{"formula": "amorphous phase of WO₃", "case": "reaction W-O + H2O → W-OH + H-O of one molecule with one W-O bond, molecule alongside, prior to cleavage of one 1.76 Å bond chosen for its low-lying saddle point, between the attacked W (bonded to 5 O) and the leaving O (bonded to 2 W, angle at O 126°)", "xc": "r2SCAN+rVV10", "remark": "a learned potential made the glass; other bonds change too; its cells are open ones, with large voids", "interatomic distance from the attacked W center to the leaving-group O [Å]": 2.12, "distance of the molecule's oxygen atom from the attacked tungsten atom [Å]": 2.16, "interatomic distance between the reacting molecule's O and the migrating H [Å]": 0.98, "O(leaving)–H(transferred) distance [Å]": 2.54}